## hcp Ru (20-21)[1-210] symmetric tilt grain boundary containing Ag, A = 0.72 nm² per solute
PBEsol results
remark: the same calculation in r2SCAN missed its lab check
segregation energy from a substitutional site in bulk Ru (negative if bound) (most stable site): -0.97 eV

## Mo segregated to the coincidence interface between Ru(0001) and TiN(001), solute occupying the most open Ru site, one per 1.01 nm², surface cells matched 16:11, rotated by 4.3°, TiN strained 3.1% and -0.2%
r2SCAN results
remark: not checked against measurements; an idealized interface, with no sites tried inside the TiN
segregation energy from a substitutional site in bulk Ru (negative if bound): -0.29 eV